* tetragonal ordered Ba₀.₅Ca₀.₅TiO₃ (space group No. 107): DFT-r2SCAN ΔEf -3.38 eV/atom
* NaMnO4 (space group I41/a): DFT-r2SCAN high-frequency relative permittivity 3.30, frequency of the lowest-lying optical mode 85 cm-1, highest optical phonon frequency for q → 0 including the nonanalytic term 1013 cm-1, ν(Na) for oscillation in unison with its own images 135 cm-1
* Ca2PI (space group R-3m): r2SCAN+rVV10 with independent particles and HSE06's gap, at 589 nm optical birefringence at λ = 589 nm (provided ħω is below the direct bandgap) 0.045, refractive index at 589 nm (for photon energies below the direct gap) 2.55
* cubic CsAlO₂ (space group No. 227): time-dependent LDA energy of the dominant peak in the electron energy-loss spectrum from time-dependent DFT 23.1 eV